[SCAN] ZrPtS4 (zirconium platinum sulfide) [C2/m], +0.8% uniaxial strain along [001]: m_e* = 0.41 mₑ